{"compound": "ZrSe3 (zirconium triselenide)", "space_group": "P21/m", "method": "r²SCAN+rVV10", "B0 [GPa]": 38}
{"compound": "Ti2ZnN", "space_group": "Cmcm", "method": "r2SCAN", "B0 [GPa]": 164}
{"compound": "NbGa31Sb8As24", "space_group": "R3m", "method": "r²SCAN+rVV10", "B0 [GPa]": 68}
{"compound": "La2Ni3Ge", "space_group": "P-6m2", "method": "r2SCAN", "B0 [GPa]": 92}